Computed values

At the hybrid DFT (HSE06) level, La on Hf's site next to Zr on Hf's site in HfO2 in Pca21 (charge 0, spin 1/2, about C1 symmetry, nucleus: Hf with 7 O at 2.03 to 2.26 Å, 4.01 Å from the atom with the most spin) (remark: a lower, rearranged state exists; the electron may be partly the host's own; the isotropic part lacks core polarization) shows an isotropic ¹⁷⁷Hf hyperfine coupling a of 13.4 MHz and an axial ¹⁷⁷Hf hyperfine coupling b (A∥ = a + 2b) of 5.00 MHz.